Simulation summary

ordered Cd0.5Hg0.5S0.5Se0.5(11-20) surface in P3m1, trigonal, 8.6 Å film / HSEsol / calculated smallest valence-to-conduction band gap at the same k-point: 1.944 eV
MoSnS2Se2 in P3m1, trigonal, neutral Mo vacancy defect (Vac_Mo) (site 2 of 2), 36-atom cell, from the pure elements / rVV10 / energy of formation: 4.1 eV